DFT results

Hf3Pt2PdZnIn2, thin (010)-oriented layer, ~13 Å thick ({10-10} of the parent hexagonal lattice), outermost In replaced by Tl; r2SCAN; electron work function 4.23 eV
Ta3TiC3Si [Cm], (010) surface plane, 6.1-Å-thick slab; PBEsol; electron work function 4.00 eV
Rb2NiBr4Cl2 [I4/mmm], (101) surface plane, 17.3-Å-thick slab; PBEsol; electron work function 5.71 eV
CaMgLa2 [P4mm], (110) surface plane, 7.8-Å-thick slab; BEEF-vdW; electron work function 3.04 eV
TaNbC2 [I4_1/amd], (101) surface plane, 8.0-Å-thick slab; optB88-vdW; electron work function 3.97 eV
Ti2Te2P [R-3m], 2D sheet, 3 monolayers; rev-vdW-DF2; electron work function 5.16 eV
Ni5In [Cmmm], (100) surface plane, 3.6-Å-thick slab; r2SCAN (remark: doubtful); electron work function 4.61 eV
Ag2In3 [C2/m], (100) surface plane, 4.5-Å-thick slab; r2SCAN; electron work function 4.18 eV